DFT results

According to r²SCAN+rVV10, the band of the Si-O stretch of OH bonded to Si (mixed with the motion of the slab's own bonds; 4 modes per cell) at the reacting site before the step O-H* + SiH3(NiPr2) → O-SiH3* + HNiPr2 on a-SiO2 (4.1 OH/nm²) (A_cell = 1.5 nm²) (remark: such values missed their lab check in r2SCAN+rVV10; one small patch, and a learned potential made the glass) has a mean harmonic wavenumber weighted by IR intensity of 973 cm^-1 and an ω_harm (D in place of H) of 960 cm^-1.
At the ωB97M-V//ωB97X-D3(BJ) level, the gas-phase dissociative ionization e⁻ + ScH(iPr)2 → ScH(iPr) + iPr⁺ + 2 e⁻ (remark: not checked against measurements; unsure, as CCSD(T) disagrees) shows an E_th (thermochemical, 0 K) of 9.90 eV.
According to ωB97M-V/SMD//B3LYP-D4 with no outer waters, [Ce(C3H6NO2)(H2O)6]²⁺(aq) (distorted dodecahedral, doublet, ligand bound by 2 carboxyl O; ligand, in any protonation state: β-alaninate) has a Wiberg bond order of the Ce–O(carboxyl) bond of 0.34, a lowest Ce–O(H2O) WBI of 0.30 and a largest Wiberg index between cerium and any aqua ligand of 0.36.
According to rev-vdW-DF2, Ru(PF3)2 adsorbed on Ru/Si-terminated CsCl-type RuSi(110) precovered with 14.4 Si per nm² (0.97 nm² cell) (remark: this method missed its lab check on clean surfaces; the surface itself rearranges; the layer rearranges into a higher form than its reference, and a lower one may exist) has a ΔE_f [Ru(s), HF(g), PH3(g), H2(g) reference] of -5.60 eV and a change in adsorption energy relative to the clean surface (positive = weaker binding) of -1.12 eV.
According to harmonic transition-state theory on RPBE//rev-vdW-DF2, the reaction CH3CH2OH* → CH2CH2OH* + H* on Ru(0001) precovered with 3.1 Me-amd per nm² (1.59 nm² cell, Me-amd: N,N'-dimethylacetamidinate) has a 300 °C reverse rate constant per site at unit coverages, log10(k/s⁻¹) of 8.4 and a log10 of the reactive uptake coefficient at 300 °C, excluding site blocking by the layer of -26.6.
According to hybrid DFT (HSE06), the Mg_Si–Mg_Si center in 4H-SiC (P6_3mc, No. 186) (4H polytype, charge +1, spin 5/2, on the hexagonal site of Si and the quasi-cubic site of Si, about Cs symmetry, nucleus: Mg with 4 C at 2.08 to 2.13 Å, part of the defect, 2.08 Å from the atom with the most spin, mean of 2 alike) has a ²⁵Mg nuclear quadrupole coupling constant of -6.75 MHz, an asymmetry parameter η of 0.20, a spin density integrated over the atom's Voronoi cell of 0.134 electrons, an integrated s spin density inside the atomic PAW sphere of -0.010 electrons, a p-orbital spin population in the atom's PAW sphere of 0.050 electrons and a d contribution to the site's PAW-sphere spin magnetisation of 0.019 electrons.
According to rev-vdW-DF2, an ordered monolayer of the carboxylic acid C8H8O2 (R-COOH → RCOO* + H*, R = benzyl, H* on a surface anion) on (001) face of bare monoclinic WO3 (coverage 3.69 molecules nm⁻², 2 per surface cell) (remark: this kind of calculation missed its lab check; protons moved, so the layer isn't quite the equation's product) has a z_max(molecules) − z_max(uncoated surface), excluding H atoms of 5.4 Å.
At the DFT (r2SCAN) level, an O atom (bonded to 1 In, 1 Ga and 1 Zn; to 2 In, 1 Ga and 1 Zn without the defect; 2.43 Å from the defect) at an O vacancy with one H 3.1 Å away (charge -1; as H on metal; the missing O was bonded to 1 In, 1 Ga and 2 Zn; the metals nearest to the vacant site are In at 1.7 Å, In at 2.1 Å, Zn at 2.2 Å, Ga at 2.7 Å and Zn at 3.2 Å) in amorphous In-Ga-Zn oxide (In:Ga:Zn = 1:1:2) (remark: such values missed their lab check; a learned potential made the glass; metals trap two of the electrons, and in HSE06 such forms are almost never as stable as charge +1; includes a lasting rearrangement of the glass) shows a ¹⁷O quadrupole coupling C_Q (eQV_zz/h) of 4.44 MHz and an electric field gradient asymmetry parameter of 0.54.
At the LAK on r²SCAN geometries level, an In atom (bonded to 5 O at 2.06 to 2.15 Å) in In-Ga-Zn oxide (amorphous, 3:2:1 metal atomic ratio) (quenched structure 6, no defects) (remark: such values missed their lab check, which had only other elements; a learned potential made the glass) shows a quadrupole coupling constant C_Q of ¹¹⁵In of 194 MHz.
According to hybrid DFT (HSE06), an O vacancy with added N near the interface of amorphous HfO2 on amorphous In2O3 (0.0 Å into the amorphous HfO2 from interface 1) (remark: one site in one model; a lower state of another sort isn't counted; a lower structure may be missing; the defect moves or rebonds away from this site; includes a wider rearrangement of the stack; its depth differs with its charge; not checked against measurements) has an E_b(N) at E_F = E_V of a-In2O3 (vs. free N atom, E_b > 0 means bound) of 7.15 eV and an E_b(N) at E_F = midgap of a-In2O3 (vs. free N atom, E_b > 0 means bound) of 4.10 eV.
According to ωB97M-V/C-PCM//B3LYP-D4, the silicon nitride wet-etch step in which water, aided by H3PO4, cleaves the Si-N bond of the model cluster Si(NH2)3-NH2 in aqueous solution (explicit solvation by 3 further H2O, 1 mol dm⁻³ etchant, by an associative mechanism) (remark: this method missed its lab check; ωB97M-V's Si-N barriers are far below those from measured etch rates) has a ΔG‡(25 °C, largest rise from reactants or any earlier minimum) of 42.8 kJ mol⁻¹ and a log10 of the per-bond transition state theory rate in s⁻¹ at 25 °C in 1 M etchant of 5.3.
At the r²SCAN+rVV10//rev-vdW-DF2 level, the reaction 21/2 [AlH(CH3)2]2(g) + 3 [CuI]3(g) → Cu9Al4(s) + 8 Al(CH3)3(g) + 9 Al(CH3)2I(g) + 21/2 H2(g) (remark: this method missed its lab check, putting depositions too far uphill) shows an electronic contribution to the reaction energy of -5.19 eV, a thermodynamic driving force as ΔG of reaction at 200 °C, each gas at 1 bar of -15.24 eV, a thermodynamic driving force as ΔG of reaction at 300 °C, each gas at 1 bar of -17.17 eV and a thermodynamic driving force as ΔG of reaction at 400 °C, each gas at 1 bar of -19.11 eV.
According to DFT-PBEsol, Er-substituted polar orthorhombic ZrO2 with Er on 6.25% of cation sites and 1.56% of the O sites vacant to compensate it ((111) film, 0% biaxial strain, Zr30Er2O63 SQS cell, homogeneous polarization switching via Pbcm with O crossing the cation planes) (remark: not checked against measurements) has a ferroelectric switching barrier of 138.1 meV per formula unit, an energy difference between the reversed and initial states at fixed dopant positions of 2.2 meV per formula unit and a spontaneous polarisation along c, taken as half the switched charge of 66.3 μC/cm².
According to DFT (r2SCAN), an extra Rh atom in amorphous SiOₓ with x = 1.75 (charge state +3, averaged over the lowest-energy site in each cell) (remark: the glass is a bond-switching model; charge or spin leaves the guest in some cells; an electronic state is unsure) has a total magnetisation of 0.0 Bohr magnetons.
At the DFT-PBEsol level, the band of the Si-O stretch of O bonded to Mo and Si (mixed with the Mo-O stretch of O bonded to Mo and Si; one mode per cell) at the reacting site after the step O-H* + MoO2Cl2 → O-MoO2Cl* + HCl on Si(100)-(2×1), with one OH and one H on each dimer, and every OH on the same side of the row (1.2 nm² cell) (remark: not checked against measurements; the product may have lower forms) shows an absolute IR intensity A per cell (E-field perpendicular to the surface) of 19 km/mol.
At the LAK on r²SCAN geometries level, an O atom (bonded to 2 In and 1 Zn; 3.21 Å from the defect) at an O vacancy (charge 0; the missing O was bonded to 4 Zn; nearest metals Zn at 1.5 Å, Zn at 1.6 Å, Zn at 1.7 Å, Zn at 2.9 Å and Zn at 3.2 Å) in amorphous In-Ga-Zn oxide (In:Ga:Zn = 5:1:6) (remark: such values missed their lab check; a learned potential made the glass) shows a ¹⁷O quadrupole coupling C_Q (eQV_zz/h) of 4.03 MHz.
According to HSE06+D3(BJ)//r²SCAN+rVV10, Rh_2/β-Si3N4(10-10) with surface NH2 and NH densities of 4.5 and 4.5 nm⁻², respectively (lowest-energy geometry found, no chemical reaction with the support) (remark: the same calculation in r2SCAN+rVV10 missed its lab check; an atom lies within the surface; may include a change of the surface itself) has an average adatom–adatom binding energy per atom of the cluster, isolated-adatom reference (positive = attractive) of 0.27 eV and an E_(N−1) + E_1 − E_N (adsorbed clusters and isolated adatom) of 0.54 eV.
According to r²SCAN on HSE06 geometries, the Sr_La–V_O center in A-La2O3 (charge 0, spin 1/2, on the O site with 6 La at a mean 2.73 Å, about Cs symmetry, nucleus: La with 7 O at 2.35 to 2.73 Å, 3.82 Å from the atom with the most spin, mean of 2 alike) has a spin density integrated over the atom's Voronoi cell of 0.001 electrons.
At the r²SCAN+rVV10 level, a surface Ta atom (bonded to H and 10 Ta, and to N of the adsorbate; 0.1 Å above the adsorbate-free surface's top heavy atom) beside reacted SiMe2(NMe2)2 (split into C4H12NSi (on Ta), C2H5N (on Ta) and H (on Ta)) on clean Ta(110) (0.81 nm⁻² coverage) (remark: other products may be lower) shows a Ta-H bond distance of 2.02 Å, a smallest bond length d(Ta–Ta) of 2.82 Å, a maximum Ta–Ta bond length of 3.43 Å and a distance from surface Ta to the bonded N atom of the adsorbate of 2.19 Å.
At the rev-vdW-DF2 level, HfSSe on HfS2 with the Se plane at the interface (Se-Hf-S upward), midway between AbC AbC and AbC BcA stacking (stacking notation starts at the bottom, capitals mark anions, common in-plane lattice imposed on the layers) (remark: not checked against measurements; sensitive to the choice of valence shells) shows a ΔE relative to AbC AbC stacking of 27.25 meV per unit cell and a spacing of the atomic planes bounding the van der Waals gap of 3.157 Å.
According to hybrid DFT (HSE06), an O vacancy complexed with added nitrogen near the interface of a Si4O5N2 film with its Si(001) substrate (a-Si4O5N2 side of interface 1, d = 0.3 Å) (remark: one site in one model; this method missed its lab check) has an a_iso (14N, atom with the most spin, q = 0) of 19.5 MHz.
At the PBEsol on HSE06 geometries level, the point defect Hg_Si in zinc-blende Si0.5Ge0.5 (F-43m, No. 216) (an ordered alloy, charge -1, spin 1/2, about Cs symmetry, nucleus: Si with 4 Ge at 2.38 to 2.41 Å, 6.2 Å from the atom with the most spin) (remark: sensitive to the k-mesh; the isotropic part lacks core polarization) shows a ²⁹Si isotropic hyperfine coupling constant of -8.10 MHz and an axial component b of the ²⁹Si hyperfine tensor (A∥ = a + 2b) of -2.81 MHz.
According to rev-vdW-DF2, an ordered monolayer of the thiol C12H26S (R-SH → RS* + ½ H2, R = dodecyl) on clean Ti(0001) (coverage 3.85 molecules nm⁻², 2 per surface cell) (remark: not checked against measurements; r2SCAN+rVV10's magnetism here may be an artefact; without spin, though the layer may be magnetic) has a SAM formation energy per molecule vs the unfunctionalized surface and gas-phase precursor (negative if exothermic) of -3.80 eV and a reaction energy per unit area relative to the uncoated surface and gas-phase molecules (negative = favorable) of -14.6 eV/nm².
At the DFT (r2SCAN) level, diffusion of the interstitial O along the (101) twin boundary in MnP-type NiSi (remark: not checked against measurements; some host atoms leave their sites in the lowest form) shows an E_seg relative to the same defect in bulk NiSi (negative = bound) of -1.93 eV.
At the ωB97M-V/SMD//B3LYP-D4 level, the aqueous cleavage of the Si-N bond of SiF3-NHSiH3 (a cluster model of silicon nitride) by water (2 further explicit waters, in pure water, associative path) (remark: this method missed its lab check; no saddle was found, so a constrained structure stands in for it) shows a relative free energy ΔG of the Si–N bond-breaking transition state TS5 at 25 °C (separated reactants taken as zero) of -6.4 kJ mol⁻¹.
At the BEEF-vdW on rescaled rev-vdW-DF2 geometries level, Ga in place of one N atom 4.3 Å below the TiN(100) surface (remark: the same calculation in rev-vdW-DF2 missed its lab check on pure metals) shows a N→Ga substitution energy, Ga from gaseous GaH3 minus 3/2 H2, N to gaseous NH3 minus 3/2 H2 of 5.09 eV.
According to RPBE//rev-vdW-DF2, the cyclo[CH(SiI)CHCHCHCH]* → cyclo[CH(Si)CHCHCHCH]* + I* step on ZrSi2(021) (Si termination, axes c < a < b) has a transition-state energy relative to the adsorbed reactant of 0.05 eV.
At the RPBE//rev-vdW-DF2 level, Al(CH3)3 adsorbed on Mo(110) precovered with 2.9 (CH3)3CN per nm² (1.75 nm² cell) (remark: the same calculation in rev-vdW-DF2 missed its lab check on clean surfaces; an adsorbed state may be short-lived) shows an adsorption energy, with more negative values meaning stronger binding of 1.73 eV.
According to DFT-PBEsol, cubic Ni (Fm-3m, No. 225) ([111] tensile deformation with full transverse and shear relaxation) (remark: past the first instability in PBEsol) has a volume strain ε_V in tension at ε = 30% of 21.4 %.
According to PBE0-D3(BJ) on r²SCAN+rVV10 geometries, the reaction Si-C + HCl → Si-Cl + H-C of one molecule with one Si-C bond in H-containing amorphous SiOCN (11 at.% H, simulated as Si40O40N18C10H14) (scission of one 1.98 Å bond chosen for its low-lying transition state, with 3 O and 1 C around the attacked silicon and 2 H and 2 Si around the leaving carbon, whose other bonds lie 101°, 102° and 140° from it) (remark: barely checked against measurements; the glass is a bond-switching model; probably about 0.2 eV too low, to judge by coupled cluster on molecules; includes a lasting rearrangement of the glass; a higher saddle may lie on the way) has an energy of the activated complex relative to the free gas and the bare glass of 0.63 eV.
At the DFT (r2SCAN) level, substitutional Be on the Ti site in amorphous TiN (average over sites) (remark: a learned potential made the glass) shows a magnetic moment of Be of 0 Bohr magnetons and a shortest interatomic distance from Be of 1.71 Å.
According to rev-vdW-DF2, Co(acac)2 adsorbed on Si-terminated CoSi2(111) precovered with 8.1 H per nm² (1.49 nm² cell, acac: acetylacetonate) (remark: the layer has a lower arrangement that the search missed) has a total net Bader charge summed over the adsorbate atoms of -1.55 e, a ΔΦ (after minus before adsorption) of -0.63 eV and a highest harmonic wavenumber of the adsorbate of 3046 cm^-1.